When beryllium mercury telluride (Be₃HgTe₄) [P4̄3m, No. 215] is calculated with B3PW91, the calculated Eg (direct) is 2.147 eV.
We ran hybrid DFT (HSE06) on titanium silicide (Ti₃Si) [Pm3̄m, No. 221] (remark: doubtful: the average over energy may be far from the value at the Fermi level itself, and can even change the other way) and found that its density of states within about 0.2 eV of the Fermi energy is 0.782 states/eV per atom.
When yttrium lutetium hydride (YLuH₄) [P4/mmm, No. 123] (superlattice with a 1 + 1 repeat) is calculated with MACE-MPA-0 (machine-learned potential), the bulk modulus B is 96 GPa.
We ran hybrid DFT (HSE06) on Ti2S3Se [Pm] (remark: doubtful) and found that its calculated Eg (direct) is 0.467 eV.
When Br1 I1 O1 Sr2 [Ima2, No. 46] is calculated with DFT (r2SCAN), the volume is 30.2 Å³/atom.
When Cl1 Cs5 I4 [Immm, No. 71] is calculated with PET-MAD-S 1.6 (machine-learned potential), the volume is 54.9 Å³/atom.
When Ge1 Si1 Sn2 [C2, No. 5] (uniaxially strained by -1.2% along [100]) is calculated with DFT-PBEsol (remark: without LO-TO splitting), the highest optical phonon frequency at Γ is 434 cm^-1.
When As1 Ga6 N1 P4 [R3, No. 146] is calculated with DFT (r2SCAN), the ΔEf is -0.43 eV atom⁻¹.
We ran DFT-PBEsol on calcium lanthanum iron carbide (Ca₃LaFe₄C₄) [I4mm, No. 107] and found that its polycrystalline longitudinal sound velocity is 5.056 km s⁻¹, its transverse sound velocity vt of the polycrystalline aggregate is 3.008 km s⁻¹ and its elastic-constant Debye temperature TD is 394.7 K.
We ran DFT-PBEsol on Cd3Hg2SeTe4 [R3m] (-1.6% biaxial strain in the (10-10) plane) and found that its calculated electronic band gap is 0.00 eV.
When cobalt hafnium niobium silicide (Co₄HfNbSi₄) [Cmmm, No. 65] is calculated with DFT (r2SCAN), the lowest zone-center optical phonon frequency (negative if imaginary) is 117.2 cm^-1.
When Mg2 S1 Te3 Zn2 [Pmm2, No. 25] (uniaxially strained by +2% along [100]) is calculated with DFT-PBEsol (remark: without LO-TO splitting), the highest optical phonon frequency at Γ is 336 cm^-1.